Computed values

| formula | symmetry | functional | direction-averaged hole mass mh (harmonic mean) [mₑ] |
|---|---|---|---|
| SrCaAuSb | F-43m | TASK | 0.150 |